Calculated properties

According to AM05, the (010) surface of Ti2Cu3Al (Cmmm) (19.0 Å film) has a workfunction of 3.29 eV. At the PBEsol level, the (100) surface plane of tetragonal magnesium molybdenum silicide (MgMo$_2$Si$_2$) (P4/mbm, tetragonal) (6.6 Å thick layer) shows a workfunction of 4.38 eV.